crystal  case  method  remark  stable charge with the Fermi level at the VBM of amorphous Si3N4 [e]  stable charge with the Fermi level at the CBM of amorphous Si3N4 [e]
near-interface As_Si in the SiO$_{2}$/Si$_{3}$N$_{4}$ system  at a depth of 1.1 Å in amorphous SiO$_{2}$ from interface 2, with 1 N and 3 O nearest neighbors  TASK  one site in one model; shallow levels aren't counted  1  -1